| compound | case | method | remark | binding energy relative to interstitial F 4.1 Å into amorphous HfO2, bound positive, Fermi level at the amorphous InGaZn4O7 valence band edge [eV] |
|---|---|---|---|---|
| F-decorated O vacancy near the interface of amorphous HfO2 on amorphous InGaZn4O7 | 0.1 Å into the amorphous InGaZn4O7 from interface 2 | r2SCAN meta-GGA | one site in one model; a lower structure may be missing; not checked against measurements | 1.21 |